Calculated properties

| compound | symmetry | case | functional | remark | relative formation energy of Ag (most stable site = 0) under extreme Ru-rich conditions, at which a native defect forms at no energy cost [eV] | relative formation energy of Ag (most stable site = 0) under extreme Al-rich conditions, at which a native defect forms at no energy cost [eV] | E_f − E_f,min for Ag sites at mid-range chemical potentials [eV] |
|---|---|---|---|---|---|---|---|
| cubic RuAl | Pm-3m, #221 | silver on the ruthenium site | RPBE | not checked against measurements | 0.00 | 0.00 | 0.00 |